Computed values

* TaNbCo6 in P4/mmm, 2 + 2 superlattice: HLE17 calculated band gap 0.00 eV
* Li2MnBr4 in No. 65: WC calculated band gap 1.51 eV